r2SCAN + T-matrix and Boltzmann transport run on 3C-SiC (No. 216), lead dopant on a carbon site, RTA at 300 K, q = +3, S = 3/2, n_def = 1×10²⁰ cm⁻³, without phonon–carrier scattering (remark: this method missed its lab check on dopants that give free carriers; the defect's scattering is probably a little low; leaves out scattering by the defect's spin or reorientation) finished: 50% accumulation frequency of the lattice thermal conductivity = 5.4 THz, MFP below which phonons contribute 50% of the lattice thermal conductivity = 160 nm
r2SCAN + T-matrix and Boltzmann transport run on AlSb, oxygen interstitial defect, BTE-RTA at 300 K, neutral defect density of 1e20 cm^-3 (remark: this method missed its lab check; rough, as an atom is too loosely held to be harmonic) finished: 50% accumulation frequency of the lattice thermal conductivity = 1.5 THz, MFP below which phonons contribute 50% of the lattice thermal conductivity = 160 nm